DFT results

Calculations on In3Te8Tl5Zr2 (P1) with HSE06 (remark: doubtful: it includes the strain energy of another functional's geometry) yield an energy of mixing from Tl4ZrTe4 and In4ZrTe4 in the C2/m structure of -4.297 meV/atom.